formula, space group, case, method, remark, result
wurtzite GaN, P63mc, "Ti migration by the interstitial mechanism, path: the lowest for long-range travel within one plane, charge +2", r²SCAN, a change of spin could lower the barrier; the supercell may bias an open shell's anisotropy; a doubtful electronic state; it may have changed its form; not checked against measurements, diffusion barrier at -2% equibiaxial strain in the (001) plane 2.071 eV
MnP-type nickel monosilicide, -, "nickel-vacancy-assisted migration of nickel-site manganese, path: the lowest for long-range travel", GGA-PBEsol, a rival form or path lies close; it may have changed its form; not checked against measurements, diffusion barrier at -2% equibiaxial strain in the (001) plane 2.345 eV; diffusion barrier at +2% equibiaxial strain in the (001) plane 2.309 eV
4H-carborundum, No. 186, "Feᵢ migration, path: the lowest for long-range travel within one plane, charge 0", r²SCAN, a rival form or path lies close; the supercell may bias an open shell's anisotropy; a doubtful electronic state; it may have changed its form; not checked against measurements, diffusion barrier at -2% equibiaxial strain in the (001) plane 1.962 eV
HfO₂ (hafnium(IV) oxide), No. 29, "Niᵢ migration, path: the lowest for long-range travel along one line, charge 0", r²SCAN, it may have changed its form; not checked against measurements, diffusion barrier at -2% equibiaxial strain in the (001) plane 0.987 eV